Computed values

PBE+D3(BJ) predicts that the (110) surface of zinc-blende InP (space group F-43m) (4.2 Å film) (remark: doubtful: it includes the strain energy of another functional's geometry) has a γ_surf of 0.66 J m-2. Measurements on the (110) surface of InP (F-43m) find a surface energy of 0.86 J/m² ((110) face, fracture surface energy). PW91 gives Pb1 Se2 Sn1 (100) (space group P4/nmm, No. 129) (film thickness 8.7 Å) (remark: doubtful: it includes the strain energy of another functional's geometry) a γ_surf of 0.21 J m-2. r2SCAN+D3(BJ) gives the (001) surface of beta-Ag2Te (space group P21/c) (7.7 Å film) (remark: doubtful: it includes the strain energy of another functional's geometry) a γ_surf of 0.29 J m-2. PET-OMAD-S (machine-learned potential) gives orthorhombic PdSn (001) (film thickness 12.6 Å) a γ_surf of 1.01 J m-2. PW91 predicts that the (100) surface of In3As2Sb (space group I-4m2) (8.9 Å film) (remark: doubtful: it includes the strain energy of another functional's geometry) has a γ_surf of 0.40 J m-2. EAM (force field) predicts that Al4 Ni3 (001) (space group C2/m, No. 12) (film thickness 13.7 Å) has a γ_surf of 1.64 J m-2. PET-OMAD-S (machine-learned potential) gives Ag1 Cu2 Sn1 (100) (space group Pmn2₁, No. 31) (film thickness 8.9 Å) a γ_surf of 0.91 J m-2. DFT-PBEsol predicts that the (11-20) surface of CuPt-ordered In2AsSb (space group R3m) (4.5 Å film) has a γ_surf of 0.39 J m-2. DFT-PBEsol predicts that Al4 Ba1 (100) (space group I4/mmm, No. 139) (film thickness 9.0 Å) has a γ_surf of 0.90 J m-2. DFT-PBEsol predicts that Cd1 Hg1 S1 Te1 (112̄0) (space group P3m1, No. 156) (film thickness 6.6 Å) has a γ_surf of 0.18 J m-2. PET-MAD-S 1.6 (machine-learned potential) gives the (001) surface of GeSi2N4 (space group P21/m) (13.6 Å film) a γ_surf of 2.45 J m-2. MACE-MPA-0 (machine-learned potential) predicts that Bi1 Sb1 Te3 (100) (space group Immm, No. 71) (film thickness 4.6 Å) has a γ_surf of 0.17 J m-2. DFT (LDA) gives C40 vanadium disilicide (0001) (film thickness 10.5 Å) (remark: doubtful: it includes the strain energy of another functional's geometry) a γ_surf of 2.50 J m-2. DFT (LDA) predicts that face-centered cubic lanthanum metal (001) (film thickness 20.6 Å) (remark: doubtful: it includes the strain energy of another functional's geometry) has a γ_surf of 0.86 J m-2. DFT (r2SCAN) predicts that a (100)-oriented surface of zirconium disulphide (ZrS₂) (space group Pca2₁, No. 29) (film thickness 12.8 Å) has a γ_surf of 1.02 J m-2. DFT (LDA) predicts that D023 hafnium trialuminide (100) (film thickness 3.9 Å) has a γ_surf of 1.97 J m-2. DFT (LDA) gives Fe2 Ni3 (100) (space group C2/m, No. 12) (film thickness 7.1 Å) a γ_surf of 3.02 J m-2. DFT (r2SCAN) gives Hf3 O8 Zr1 (100) (space group Cmmm, No. 65) (film thickness 6.8 Å) a γ_surf of 0.96 J m-2. PBE+D3 gives Al1 Ga1 N2 (112̄0) (space group P3m1, No. 156) (film thickness 6.3 Å) (remark: doubtful: it includes the strain energy of another functional's geometry) a γ_surf of 2.23 J m-2. r2SCAN+D3(BJ)-ATM gives the (110) surface of WGeSi (space group I4mm) (11.6 Å film) a γ_surf of 2.42 J m-2. SCAN predicts that Ge2 Pt1 Zr1 (100) (space group Pmn2₁, No. 31) (film thickness 8.2 Å) (remark: doubtful: it includes the strain energy of another functional's geometry) has a γ_surf of 1.35 J m-2. DFT-PBEsol gives Co1 Ni1 Pd1 Pt1 (110) (space group P4mm, No. 99) (film thickness 5.6 Å) a γ_surf of 2.37 J m-2. DFT-PBEsol predicts that zinc-blende indium mononitride (110) (film thickness 3.5 Å) has a γ_surf of 1.22 J m-2. r2SCAN+rVV10 gives Hg1 Pt3 (111) (space group Pm3̄m, No. 221) (film thickness 9.3 Å) (remark: doubtful: it includes the strain energy of another functional's geometry) a γ_surf of 1.45 J m-2. DFT (r2SCAN) predicts that Cu2 Ni1 (100) (space group Immm, No. 71) (film thickness 6.2 Å) (remark: doubtful: it includes the strain energy of another functional's geometry) has a γ_surf of 2.06 J m-2. PET-OMat-S (machine-learned potential) gives Ag1 Al1 Co1 (100) (space group I4mm, No. 107) (film thickness 5.8 Å) a γ_surf of 1.46 J m-2. DFT-PBE predicts that Mo1 N2 W1 (112̄0) (space group P3m1, No. 156) (film thickness 5.8 Å) (remark: doubtful: it includes the strain energy of another functional's geometry) has a γ_surf of 1.26 J m-2. SevenNet-l3i5 (machine-learned potential) gives the (10-10) surface of TiSe (space group P63/mmc) (5.8 Å film) a γ_surf of 0.42 J m-2. DFT (r2SCAN) predicts that As2 Ca1 Pd2 (100) (space group I4/mmm, No. 139) (film thickness 6.4 Å) (remark: doubtful: it includes the strain energy of another functional's geometry) has a γ_surf of 0.90 J m-2. DFT-PBEsol gives a (112̄0)-oriented surface of silver aluminium oxide (AgAlO₂) (space group P6₃/mmc, No. 194) (film thickness 7.2 Å) a γ_surf of 1.39 J m-2. DFT-PBE predicts that wurtzite cadmium(II) telluride (101̄0) (film thickness 3.9 Å) (remark: doubtful: it includes the strain energy of another functional's geometry) has a γ_surf of 0.14 J m-2. rSCAN predicts that the (010) surface of SnGe4Se2Te3 (space group Cm) (8.2 Å film) (remark: doubtful: it includes the strain energy of another functional's geometry) has a γ_surf of 0.17 J m-2.